Calculated properties

Task: estimate the r2SCAN meta-GGA result for PdAg2Zn4 (P2/m).
Answer: ⟨V_Bader⟩(Pd) 17.1 Å3, ⟨V_Bader⟩(Ag) 18.0 Å3 and ⟨V_Bader⟩(Zn) 13.6 Å3